Calculated properties

We ran r2SCAN+D3(BJ)-ATM on In(Zn) (site 2 of 2) in BeZn4S5 (I-4m2) (1/20 substitution) and found that its cell spin magnetic moment is 1 Bohr magnetons and its maximum local spin moment is 0.247 Bohr magnetons.
We ran r2SCAN on S substituting for F in SrCuF4 (I4/mcm) (1 in 16) and found that its cell spin magnetic moment is 3 Bohr magnetons and its maximum local spin moment is 0.934 Bohr magnetons.
When Al(Pb) in PbSnS2 (P2_1/c) (1/8 substitution) is calculated with BEEF-vdW, the cell spin magnetic moment is 1.001 Bohr magnetons and the maximum local spin moment is 0.209 Bohr magnetons.
We ran OFR2 on Rh(Sn) in cubic BaSnO3 (1/8 substitution) and found that its cell spin magnetic moment is 1 Bohr magnetons and its maximum local spin moment is 0.560 Bohr magnetons.
When Cl(Se) (site 3 of 7) in Ga8TeSe7 (P1) (1/14 substitution) is calculated with r2SCAN+D3(BJ) (remark: doubtful: the moment doesn't fit the electron count, so bands are partly filled on this k-mesh), the cell spin magnetic moment is 0.778 Bohr magnetons and the maximum local spin moment is 0.108 Bohr magnetons.
We ran GAM on O substituting for N (next to 3 Al and 1 Sc) in ScGaAlN3 (P63mc) (1 in 18) (remark: doubtful: the moment doesn't fit the electron count, so bands are partly filled on this k-mesh) and found that its cell spin magnetic moment is 0.852 Bohr magnetons and its maximum local spin moment is 0.173 Bohr magnetons.
We ran r2SCAN+rVV10 on neutral V(O) (site 2 of 3) in a sheet of CuGeO3 (30-atom supercell) (remark: not the ground state) and found that its cell spin magnetic moment is 6 Bohr magnetons and its maximum local spin moment is 0.688 Bohr magnetons.
We ran r2SCAN on Se(Cl) (4-fold site) in MgH2OCl2 (Pnma) (doped with 12.5% selenium) (remark: doubtful: the moment doesn't fit the electron count, so bands are partly filled on this k-mesh) and found that its cell spin magnetic moment is 0.668 Bohr magnetons and its maximum local spin moment is 0.378 Bohr magnetons.
When neutral O(i) in BaGa (R-3m) (28-atom supercell) is calculated with r2SCAN+rVV10 (remark: doubtful: the moment doesn't fit the electron count, so bands are partly filled on this k-mesh), the cell spin magnetic moment is 1.25 Bohr magnetons and the maximum local spin moment is 0.019 Bohr magnetons.
We ran r2SCAN+D3(BJ) on a neutral O vacancy (next to 2 Sb and 1 V) in SbVO4 (I41md) (24-atom cell) and found that its cell spin magnetic moment is 6.001 Bohr magnetons and its maximum local spin moment is 1.563 Bohr magnetons.
We ran HSE06 on As substituting for Se in K5CoSeO2 (P4/mmm) (1 in 4) and found that its cell spin magnetic moment is 9 Bohr magnetons and its maximum local spin moment is 1.869 Bohr magnetons.
We ran PBEsol on Au(W) in cubic WO3 (1/8 substitution) (remark: doubtful) and found that its cell spin magnetic moment is 0.314 Bohr magnetons and its maximum local spin moment is 0.025 Bohr magnetons.
When Bi(Co) in La2CoPtO6 (P2_1/c) (1/4 substitution) is calculated with r2SCAN+rVV10, the cell spin magnetic moment is 8 Bohr magnetons and the maximum local spin moment is 2.561 Bohr magnetons.
We ran vdW-DF2 on MnCd7As16 (C2) (dopants far apart) (remark: doubtful: the moment doesn't fit the electron count, so bands are partly filled on this k-mesh) and found that its cell spin magnetic moment is 9.812 Bohr magnetons and its maximum local spin moment is 4.131 Bohr magnetons.
When Ta(Ca) (10-fold site) in Ca3SiO (Imma) (1/18 substitution) is calculated with r2SCAN+D3(BJ), the cell spin magnetic moment is 2.937 Bohr magnetons and the maximum local spin moment is 1.239 Bohr magnetons.
We ran HSE06 on a neutral Cl vacancy (4-fold site) in Tl3CoCl5 (I4/mcm) (36-atom cell) and found that its cell spin magnetic moment is 11 Bohr magnetons.
When neutral O(i) in SrMnTeO6 (P312) (27-atom supercell) is calculated with r2SCAN+rVV10, the cell spin magnetic moment is 9 Bohr magnetons and the maximum local spin moment is 2.637 Bohr magnetons.
When C substituting for O in ceria (CeO2) (Fm-3m) (1 in 32) is calculated with PBEsol, the cell spin magnetic moment is 2 Bohr magnetons.
We ran r2SCAN on P substituting for Mg in MgO2 (Pa-3) (1 in 8) and found that its cell spin magnetic moment is 3.001 Bohr magnetons and its maximum local spin moment is 0.325 Bohr magnetons.
When neutral Na(Zr) in NaCuZr2F11 (P-1) (30-atom supercell) is calculated with r2SCAN (remark: doubtful), the cell spin magnetic moment is 1 Bohr magnetons and the maximum local spin moment is 0.633 Bohr magnetons.
We ran WC on neutral V(Cl) in Cs2SnCl2I2 (I4/mmm) (35-atom supercell) and found that its cell spin magnetic moment is 1 Bohr magnetons and its maximum local spin moment is 0.326 Bohr magnetons.
When I(S) (site 3 of 3) in Cu2SiS3 (Fdd2) (1/12 substitution) is calculated with PBEsol (remark: doubtful: the moment doesn't fit the electron count, so bands are partly filled on this k-mesh), the cell spin magnetic moment is 0.863 Bohr magnetons and the maximum local spin moment is 0.128 Bohr magnetons.
When S(F) (site 1 of 5) in NaZr2TiF11 (C2/m) (1/22 substitution) is calculated with r2SCAN, the cell spin magnetic moment is 3 Bohr magnetons and the maximum local spin moment is 1.197 Bohr magnetons.
When Sb(Te) (site 2 of 3) in Cd2Zn2SeTe3 (P3m1) (1/12 substitution) is calculated with r2SCAN (remark: doubtful: the moment doesn't fit the electron count, so bands are partly filled on this k-mesh), the cell spin magnetic moment is 0.556 Bohr magnetons and the maximum local spin moment is 0.138 Bohr magnetons.
When a neutral N vacancy in InGa4NAs4 (R3m) (40-atom cell) is calculated with r2SCAN+D4 (remark: doubtful: the moment doesn't fit the electron count, so bands are partly filled on this k-mesh), the cell spin magnetic moment is 0.773 Bohr magnetons and the maximum local spin moment is 0.025 Bohr magnetons.
When a vanadium atom occupying a silicon lattice site in eulytine (Bi4Si3O12) (1/6 substitution) is calculated with r2SCAN+D3(BJ)-ATM, the cell spin magnetic moment is 1 Bohr magnetons and the maximum local spin moment is 0.751 Bohr magnetons.
We ran PBEsol on Se(Cl) (site 1 of 2) in Fr2TaSCl5 (I4mm) (1/20 substitution) and found that its cell spin magnetic moment is 1.001 Bohr magnetons and its maximum local spin moment is 0.486 Bohr magnetons.
When neutral V(Na) (site 2 of 2) in NaO (P6_3/mmc) (32-atom supercell) is calculated with LDA+U, the cell spin magnetic moment is 1 Bohr magnetons and the maximum local spin moment is 0.112 Bohr magnetons.
We ran LDA+U on Na(Eu) in EuHBr (P4/nmm) (doped with 25% sodium) and found that its cell spin magnetic moment is 20 Bohr magnetons and its maximum local spin moment is 6.557 Bohr magnetons.
When Ta(Hf) in HfGeO4 (C2/c) (1/4 substitution) is calculated with PBEsol+SOC, the cell spin magnetic moment is 0.989 Bohr magnetons, the maximum local spin moment is 0.674 Bohr magnetons and the highest atom-resolved orbital moment m_L in absolute value is 0.194 Bohr magnetons.
We ran PBEsol on F(O) (site 1 of 4) in MgHfTi2O7 (C2) (1/21 substitution) and found that its cell spin magnetic moment is 1 Bohr magnetons and its maximum local spin moment is 0.336 Bohr magnetons.
We ran HSE06 on Pt(Cr) in KCrO2 (C2/m) (1/8 substitution) (remark: doubtful: the run may have ended in a false, metastable or unconverged electronic or spin state) and found that its cell spin magnetic moment is 2 Bohr magnetons.